First-principles data

a Ti adatom on Ir(100) was studied in GGA-PBEsol (remark: the same calculation in r2SCAN+rVV10 missed its lab check on metal adatoms), where its adatom adsorption energy E_ads (gas-phase atom as zero, negative if bound) equals -7.986 eV. Within DD-r2SCAN + one-dimensional multiphonon theory with HSE06 coupling, an Al–Al defect pair (AlSi–AlSi) in Si (total spin moment of 1 μB in the -1 charge state and 0 μB in the -2 charge state) (remark: the pair isn't bound at some charges; from an extrapolated curve; other routes probably dominate; such values missed their lab check badly, and real capture can be far faster) is found to have a direct multiphonon hole capture cross-section at 300 K, charge state -2 of 1.2e-24 cm². Ni in an interstitial position (Ni_i) in alpha-Al2O3 [#167] (net charge +1, spin state S = 1/2, defect symmetry ~Ci) was studied in PBEsol on HSE06 geometries, where its net spin magnetization summed over all Al sites equals -0.01 electrons, its net spin magnetization summed over all Ni sites equals 0.84 electrons and its net spin magnetization summed over all O sites equals 0.17 electrons. A N–Sc defect pair (NO–ScHf) in HfO4Zr [#7] (polar orthorhombic phase, Hf and Zr in alternate (001) planes, charge +1, spin 1/2, on the O site with 2 Hf and 1 Zr at a mean 2.11 Å, about C1 symmetry, nucleus: N with 1 O at 1.39 Å, 1 Sc at 2.08 Å and 1 Zr at 2.21 Å, part of the defect and with the most spin) was studied in HSE, where its atomic p spin population ρp (PAW sphere) equals 0.516 electrons. Within r²SCAN, a C–Ga defect pair (CSi–GaSi) in alpha-quartz O2Si (most stable geometry for each charge state) (remark: not checked against measurements) is found to have a relaxation volume ΔV_rel of the 0 charge state of 0.9 Å3. gaseous GeMe3(acac) (name: (acetylacetonato)trimethylgermane) was studied in binary-encounter-Bethe (BEB) theory on G0W0 levels//ωB97X-D3(BJ) (remark: not checked against measurements), where its kiz (Maxwellian, Te = 2 eV) equals 7.2e-16 m³/s, its kiz (Maxwellian, Te = 3 eV) equals 5.7e-15 m³/s, its kiz (Maxwellian, Te = 5 eV) equals 3.8e-14 m³/s and its kiz (Maxwellian, Te = 10 eV) equals 2e-13 m³/s. a single Nb atom adsorbed at the B step edge (triangular microfacet) of Au(111) was studied in r2SCAN+rVV10 (remark: this method missed its lab check on barriers), where its terrace migration energy for hopping, upper terrace equals 0.157 eV. Within r²SCAN, a B–S defect pair (BGa–SN) in GaN (charge +1, atom: B with 3 N at 1.59 to 1.60 Å and 1 S at 2.08 Å, part of the defect) is found to have a ground-state q_Bader(B) of 2.12 e. Within r²SCAN, an O atom (bonded to 3 In and 1 Zn; 2.72 Å from the defect) at an O vacancy holding one H (charge +1; as H on metal; the missing O was bonded to 2 In and 2 Zn; nearest metals Zn at 1.8 Å, Zn at 2.0 Å, In at 2.1 Å, In at 3.0 Å and In at 3.7 Å) in non-crystalline In-Zn oxide of metal composition In:Zn = 2:1 (remark: not checked against measurements; a learned potential made the glass; includes a lasting rearrangement of the glass; without the cell's charged background, about 0.2 eV higher per unit of positive charge; with the core hole its sign may differ) is found to have an initial-state O 1s core-level shift (CLS) from the mean O binding energy in the defect-free film of -0.12 eV and an initial-state oxygen 1s core-electron binding energy minus that of the same atom without the defect of 0.27 eV. Migration of the Na interstitial in orthorhombic MoN [#62] (a > c > b) was studied in PBEsol on r2SCAN geometries (remark: not checked against measurements; the perfect host can distort, which makes this less sure), where its migration energy along [010] equals 2.08 eV, its 3D migration barrier equals 2.25 eV, its formation energy of the highest transition state for Na migration, referenced to bulk Na equals 10.46 eV, its energy cost of the true interstitial over the most stable form, where it replaces a host atom on its site equals 0.75 eV and its diffusion barrier between interstitial sites, excluding paths that rest on a host atom's site equals 1.33 eV. SiH2I2(ads) → SiHI2(ads) + H(ads) on WSi2(112) (tetragonal, Si termination, O precoverage 12.9 nm⁻²) (cell cross-section 1.24 nm^2) was studied in harmonic transition-state theory on r2SCAN+rVV10//rev-vdW-DF2 (remark: the same calculation in rev-vdW-DF2 missed its lab check on clean surfaces' barriers; the surface itself rearranges; it may split as it lands; may include a further rebuilding of the surface), where its log10 of the rate constant of the forward reaction in s⁻¹ at 200 °C equals -0.7, its log10 of the rate constant of the forward reaction in s⁻¹ at 300 °C equals 1.6 and its log10 of the rate constant of the forward reaction in s⁻¹ at 400 °C equals 3.3. The recoil ejection of F from the surface of initially bare Ru(0001), then modified (added F: 1.3 per nm²) (kick along the outward normal to the F atom, which has 3 F-Ru bonds to the surface and is outermost, 0.76 nm² cell at 0 K) was studied in PBEsol on r2SCAN geometries (remark: the same calculation in r2SCAN missed its lab check on differences between elements' cohesive energies), where its rigid dissociation energy for loss of neutral F (no atoms relaxed) equals 4.53 eV. Within r2SCAN molecular dynamics, the recoil ejection of CuBr from the surface of clean Cu(111) + 4.6 Br/nm² (kick along the outward normal to the group CuBr as a whole with ligands that it shared with its neighbours, which has 9 Cu-Cu and 2 Br-Cu bonds to the surface and whose Cu lies 2.02 Å below the highest atom, 0.66 nm² cell at 0 K) (remark: this method missed its lab check on differences between elements' cohesive energies; the threshold for a recoil of one of its atoms alone could be quite different) is found to have a critical recoil energy of 4.99 eV and a threshold recoil energy normalized to the frozen-atom removal energy of 1.03. Within HSE, a Sc–Si defect pair (ScSi–SiC) in 4H-CSi (most stable geometry for each charge state) (remark: not checked against measurements) is found to have a variation in defect formation energy with Fermi level at the top of the valence band, charge state +3, isotropic volume change of -1.5% of 231 meV, a variation in defect formation energy with Fermi level at the top of the valence band, charge state +3, isotropic volume change of +1.5% of -231 meV, a strain-induced shift in formation energy under -2% in-plane biaxial strain on (001), q = +3, EF = E_VBM of 458 meV, a strain-induced shift in formation energy under +2% in-plane biaxial strain on (001), q = +3, EF = E_VBM of -66 meV, a ΔE_form (-1% strain, uniaxial stress ∥ [100], q = +3, EF at VBM, most stable orientation) of 119 meV and a ΔE_form (+1% strain, uniaxial stress ∥ [100], q = +3, EF at VBM, most stable orientation) of -16 meV. Within r²SCAN, a Si–vacancy defect pair (SiGa–VAs) in CuAu-type As2GaIn (In and Ga in alternate (001) planes (the real alloy is mostly random), charge 0, Cs symmetry, local vibrational mode: the highest of 3) is found to have a harmonic frequency ω of 302 1/cm, a harmonic vibrational frequency (64-site supercell, single k-point) of 316 1/cm and a harmonic frequency with the defect's ²⁸Si replaced by ³⁰Si of 295 1/cm. An O atom (bonded to 2 Ga and 1 Zn; 2.57 Å from the defect) at an O vacancy with one H 3.9 Å away (charge -1; as H on metal; the missing O was bonded to 1 In, 2 Ga and 1 Zn; the metals nearest to the vacant site are Zn at 1.5 Å, Ga at 1.8 Å, Ga at 2.1 Å, Zn at 2.6 Å and In at 3.6 Å) in amorphous indium gallium zinc oxide with an atomic ratio of In:Ga:Zn = 2:3:1 was studied in HSE06 on r2SCAN geometries (remark: such values missed their lab check; a learned potential made the glass; metals trap two of the electrons, and in HSE06 such forms are almost never as stable as charge +1; the sign means little, as η is near 1), where its electric quadrupole coupling constant C_Q of the O-17 nucleus equals -3.32 MHz. interstitial hydrogen near the GeO2/Ge(110) heterointerface (7.7 Å from interface 1 into the Ge, q = +1: bonded to 2 Ge, q = -1: bonded to 1 Ge) was studied in r²SCAN (remark: one site in one model; shallow levels aren't counted; its depth differs with its charge), where its ground-state charge state in the p-type limit (EF at the Ge VBM) equals 1 e and its stable charge state at the Ge CBM equals -1 e. A Nb–H defect pair (Nb_Hf–H_i) in monoclinic HfO2 [#14] (charge +1, spin 1/2, about C1 symmetry, nucleus: Hf with 7 O at 2.04 to 2.24 Å, 3.41 Å from the atom with the most spin) was studied in r2SCAN on HSE06 geometries, where its Voronoi spin population of the atom equals 0.004 electrons. Within PBEsol on r2SCAN geometries, V migration by the vacancy mechanism in IrO2 [P42/mnm] (on Ir's site, paired with a vacancy of Ir) (remark: the same calculation in r2SCAN missed its lab check) is found to have an activation energy of diffusion at a fixed vacancy concentration of 3.93 eV. AlClF* → AlCl* + F* on the Al-terminated D0₂₃ ZrAl3(110) surface was studied in RPBE//rev-vdW-DF2 (remark: this method puts whole depositions too far uphill), where its ΔE_rxn (species adsorbed separately) equals 0.25 eV. An Al–C defect pair (Al_C–C_i) in cubic diamond (C) (most stable geometry for each charge state) was studied in DD-r2SCAN (remark: the spin is unsure), where its acceptor ionization energy (0/−1) equals 2.48 eV, its pressure coefficient of the (0/-1) transition level relative to the valence band maximum equals 10 meV/GPa and its pressure coefficient of EC − ε(0/-1) equals -5 meV/GPa. P substitution for Ni at the (111) TB in MnP-type NiSi (replacing Ni at the most open boundary site, coverage of one solute atom per 1.14 nm²) was studied in r²SCAN (remark: not checked against measurements), where its ΔE_seg from a substitutional site in bulk NiSi (negative = attractive) equals -1.47 eV. Ge(100)-(2×1), with one H on each dimer atom, after adsorbing 2.3 HCl per nm² (1.28 nm² cell) was studied in HSE06//r2SCAN+rVV10 (remark: a rebuilt layer, which a real surface needn't reach; r2SCAN+rVV10 missed its lab check on level shifts), where its vacuum level shift relative to the unmodified surface, referenced to the electrostatic potential deep in the slab equals 0.67 eV. Within HSE, interstitial-type Li defect near the boundary of non-crystalline Al2O3 on non-crystalline InGaZn4O7 (1.3 Å into the amorphous Al2O3 from interface 1, bonded to 4 O at charge +1) (remark: one site in one model) is found to have a net magnetic moment (spin only) in charge state +1 of 0.00 Bohr magnetons, a Li–O bond length, the shortest bond of the Li atom, in charge state +1 of 1.805 Å and an IAO charge of the Li atom, charge state +1 of 0.81 e. Within r2SCAN on HSE06 geometries, a Ge–Hf defect pair (GeSi–HfSi) in beta-N4Si3 [#176] (charge -1, spin 1/2, about C1 symmetry, nucleus: Si with 4 N at 1.68 to 1.78 Å, 2.89 Å from the atom with the most spin, the higher in isotropic coupling's size of 2 such) (remark: this charge is never the stable one; the isotropic part lacks core polarization) is found to have an A_iso(²⁹Si) of 0.14 MHz and an anisotropic part b of the silicon-29 hyperfine interaction (where A∥ = a + 2b) of -6.97 MHz. the reaction Si2Cl6* → 2 SiCl3* on Ni-terminated δ-Ni2Si(100) (axes b < a < c) precovered with 1.9 CH2CHCH2 per nm² (1.05 nm² cell) was studied in harmonic transition-state theory on RPBE//rev-vdW-DF2 (remark: the barrier may be too high, as the path starts above the reactants' lowest state; the layer rearranges into a higher form than its reference, and a lower one may exist; may be too fast, as any rise to the separated fragments isn't counted; the reactant is unbound in this method, so this means little), where its log10 of the rate constant of the forward reaction in s⁻¹ at 200 °C equals -7.1, its log10 of the rate constant of the forward reaction in s⁻¹ at 300 °C equals -3.4 and its log10 of the rate constant of the forward reaction in s⁻¹ at 400 °C equals -0.8. A Pd atom occupying a Sb lattice site (PdSb) in stibnite S3Sb2 (4c site, 5-fold coordinated by sulfur, average site–S distance 2.70 Å) was studied in DD-RSH-CAM, where its E_ZPL (electron capture, initial charge 0) equals 1.26 eV, its relaxation energy for electron capture in charge state 0 equals 0.68 eV, its ⟨ħω⟩ (e⁻ capture, initial q = 0) equals 24 meV, its lower bound on the HR factor for electron capture at charge 0 equals 28.6, its classical nonradiative multiphonon (NMP) barrier for electron capture in charge state 0 equals 0.12 eV and its PL band maximum ħω_max for radiative capture of a CBM electron in charge state 0 equals 0.58 eV. Within r²SCAN, an O atom (bonded to 1 In and 2 Zn; 3.24 Å from the defect) at interstitial H (charge +1; as a hydroxyl; nearest metals Zn at 2.4 Å, In at 2.5 Å, Zn at 2.6 Å, Ga at 2.8 Å and Zn at 3.5 Å) in amorphous indium gallium zinc oxide with an atomic ratio of In:Ga:Zn = 1:3:2 (remark: such values missed their lab check; a learned potential made the glass; the sign means little, as η is near 1) is found to have an electric quadrupole coupling constant C_Q of the O-17 nucleus of 2.71 MHz and a ηQ of 1. Within r²SCAN, ZnTe (F-43m) with Li on 3.12% of the Zn sites (5.6×10²⁰ cm⁻³) (periodic array of neutral dopants, at the undoped r2SCAN+rVV10 lattice, no spin-orbit coupling) (remark: not checked against measurements) is found to have a hole Fermi energy Ev − EF of the undoped host at equal hole density in the rigid-band approximation of 0.160 eV and a Fermi-level DOS of the undoped crystal in the rigid-band approximation (RBA) at the same hole density p of 5.3e+21 per eV per cm³. Within rev-vdW-DF2, an adsorbed Cl atom on the Si-terminated CoSi2(111) surface precovered with 3.6 CO/nm² (cell cross-section 1.12 nm^2) is found to have a minimum adsorbate–surface Cl–Si distance of 2.11 Å. Within RPBE, the interstitial Cu atom diffusing along the (0001) twin boundary of WC-prototype TaN (remark: not checked against measurements) is found to have a migration barrier along [11-20] of 3.70 eV and a migration barrier along [-1100] of 3.70 eV. Ta on Hf's site beside a vacancy of S in free-standing monolayer 1T-HfS2 was studied in HSE (remark: depends on the cell's size; not checked against measurements), where its formation energy when neutral (from bcc Ta, hcp Hf and α-S) equals 5.89 eV.